Simulation summary

Compound  Symmetry  Method  Remark  Result
TiS2Br2  C2/m  HSE06+D3  -  average volume per atom 24.6 Å³ per atom
NiV  Pm-3m  DFT-LDA  doubtful; without LO-TO splitting  highest-frequency Γ mode without LO–TO splitting 146 1/cm
ZrCoNiGa  Imm2, orthorhombic  AM05  -  near-Fermi-level density of states (DOS, window half-width ≈ 0.4 eV) 0.858 states/eV per atom; maximum local spin moment 0.000 μB
InAl2  I4/mmm  GGA-PBEsol  -  near-Fermi-level density of states (DOS, window half-width ≈ 0.2 eV) 0.448 states/eV per atom; polarization-averaged intraband plasma energy 11.44 eV; Drude ħω_p (ab-plane component) 11.79 eV; Drude plasma energy ħω_p along the c axis 10.70 eV; ⟨ρλ⟩ (orientational average) 5.775 10⁻¹⁶ Ω m²; basal-plane resistivity scaling figure of merit (ρ$_{0λ}$) 5.452 10⁻¹⁶ Ω m²